Simulation summary

4H-SiC, germanium–sulfur defect pair (Ge_{Si}–S_{C}), C(h) and Si(h) sites, M = 0 μB (q = +2) and 1 μB (q = +1) / DFT-r2SCAN (remark: the pair isn't bound at some charges; such barriers missed their lab check, and real ones can be far lower) / classical capture barrier from the configuration-coordinate curves (hole capture at charge +1): 0.81 eV
gas-phase dissociative electron attachment e⁻ + CrO2(OEt)2 → CrO2(OEt) + OEt⁻ / PBE0-D3(BJ)//ωB97X-D3(BJ) (remark: not checked against measurements; the double hybrid and the other functionals disagree) / thermochemical threshold energy at 0 K: 1.37 eV
hydroxyl-covered monoclinic HfO2(-111) with OH densities of 2.3 nm⁻² (terminal) and 2.3 nm⁻² (bridging), C atom (in C5H5Co; bonded to H, 2 C and Co; one of 5 alike) of the adsorbed product of the step O-H* + CoCp2 → O-Co(C5H5)* + CpH, areal coverage of 0.76 per square nanometer / PBEsol ΔSCF on r²SCAN+rVV10 geometries (remark: not checked against measurements; the product may have lower forms; less sure, as electrons probably drifted into a level that the hole pulls down; functionals disagree widely) / core-level C 1s binding-energy shift (relative to C bonded to 4 H in gaseous CH4): 1.62 eV
Pd2Si (space group P-62m), osmium replacing silicon, lowest-energy inequivalent site / PBEsol on r²SCAN geometries (remark: not checked against measurements) / solution energy (against bulk Os and bulk Si): 4.77 eV